crystal  space group  system  theory  result
As2Cd2Ge2P2PbSn  P1  biaxially strained by +1.6% in the (100) plane  r²SCAN  lowest Γ-point phonon frequency excluding acoustic modes (imaginary reported as negative) 37.58 cm⁻¹
CdIr2Sn2  P-3m1  biaxially strained by +3% in the (0001) plane  HSE  lowest Γ-point phonon frequency excluding acoustic modes (imaginary reported as negative) 66.25 cm⁻¹
CdF2I2Rb2  I4/mmm  -  r2SCAN+D3(BJ)  lowest Γ-point phonon frequency excluding acoustic modes (imaginary reported as negative) 40.80 cm⁻¹; one-third of the trace of the high-frequency dielectric tensor 3.173; zero-frequency electronic refractive index (directional average) 1.781; optical birefringence (extraordinary minus ordinary) 0.147
CaF6NaY  P3  -  HISS  lowest Γ-point phonon frequency excluding acoustic modes (imaginary reported as negative) 82.83 cm⁻¹
Ag2BaSe4Si  I-42m  biaxially strained by +0.5% in the (001) plane  HSE  lowest Γ-point phonon frequency excluding acoustic modes (imaginary reported as negative) 16.35 cm⁻¹
rock-salt InN  Fm-3m  -2.4% biaxial strain in the (110) plane, other dimensions held  HSE  lowest Γ-point phonon frequency excluding acoustic modes (imaginary reported as negative) 312.5 cm⁻¹
Cl6Cs2Zr  P-3m1  ε = +1.5% along [1-100], all other strain components zero  PET-OMAD-S (machine-learned potential)  lowest Γ-point phonon frequency excluding acoustic modes (imaginary reported as negative) 40.20 cm⁻¹
HfIrYZn  F-43m  -  HSE  lowest Γ-point phonon frequency excluding acoustic modes (imaginary reported as negative) 45.89 cm⁻¹
AgAuSn8  C222  +2% biaxial strain in the (100) plane  PET-OMat-S (machine-learned potential)  lowest Γ-point phonon frequency excluding acoustic modes (imaginary reported as negative) 27.92 cm⁻¹
CsF6Pb2Rb  Pm  -  r²SCAN  lowest Γ-point phonon frequency excluding acoustic modes (imaginary reported as negative) 10.26 cm⁻¹; one-third of the trace of the high-frequency dielectric tensor 2.447; zero-frequency electronic refractive index (directional average) 1.565
Al7As2Sb5  R3m  +1% strain applied along the [11-20] axis  HSE  lowest Γ-point phonon frequency excluding acoustic modes (imaginary reported as negative) 33.48 cm⁻¹
Nb2Ti  Cmmm  -  PET-OMat-S (machine-learned potential)  lowest Γ-point phonon frequency excluding acoustic modes (imaginary reported as negative) 76.11 cm⁻¹
CaMgAgAuZn  C2221  -  PET-OMAD-S (machine-learned potential)  lowest Γ-point phonon frequency excluding acoustic modes (imaginary reported as negative) 34.20 cm⁻¹
ilmenite-type GeMgO3  -  biaxially strained by +1.5% in the (10-10) plane  GGA-PBEsol  lowest Γ-point phonon frequency excluding acoustic modes (imaginary reported as negative) 190.5 cm⁻¹
AlInMg3S6  R3m  -  rVV10  lowest Γ-point phonon frequency excluding acoustic modes (imaginary reported as negative) 30.49 cm⁻¹
B2BaHfO6  R-3  -1% strain applied along the [11-20] axis  r²SCAN  lowest Γ-point phonon frequency excluding acoustic modes (imaginary reported as negative) 75.02 cm⁻¹